Calculated properties

the study of a defect in DD-RSH-CAM (on r2SCAN's structures) run on magnesium tetraphosphide (MgP4) (space group P2_1/c, monoclinic), P vacancy finished: donor level below the CBM (DD-RSH-CAM) = 0.55 eV, DD-RSH-CAM acceptor transition level of the defect relative to the valence band maximum = 0.85 eV, distance of the deepest charge transition level from the closer band edge, calculated with DD-RSH-CAM = 0.55 eV